Simulation summary

formula, functional, remark, "activation enthalpy at 298 K (one step, from separated reactants) [kJ/mol]"
gas-phase reaction Si2H6 + HF → SiH2(SiH3)F + H2, r2SCAN-D4//PBE0-D3(BJ), not checked against measurements; the barrier from the reactants' complex may be much higher, 113.2